Calculations on W at an Al site of the [001] Σ5 (310) symmetric tilt grain boundary in θ-CuAl₂ (Al substitutional site, 2.3 Å off the boundary plane, 1 solute/0.91 nm²) with DFT (r2SCAN) (remark: not checked against measurements) yield a ΔE_seg from a substitutional site in bulk CuAl₂ (negative = attractive) of -0.18 eV.